W at the Cu(111)/bcc Ta(110) coincidence interface, one solute atom per 0.78 nm², matched at 14:10 surface cells, rotated by 10.2°, Ta strained by 3.1% and -2.7% | r2SCAN (remark: this method missed its lab check; an idealized interface, with no sites tried inside the Ta; the conductor would break within itself first) | Rice-Wang strengthening energy per solute atom (positive = strengthening, negative = embrittling), solute remaining on the Ta surface: 0.92 eV | ΔW_sep per unit area, solute staying with the Ta slab on separation: 0.19 J m⁻²
Cl at the Σ13 (510) symmetric tilt grain boundary about [001] in fcc Cu, one solute atom per 0.98 nm² | RPBE (remark: only its sign in r2SCAN was checked against measurements) | change in Griffith work of interfacial separation per solute atom (Rice-Wang, negative if embrittling), solute kept at the site where cleavage finds it: -2.59 eV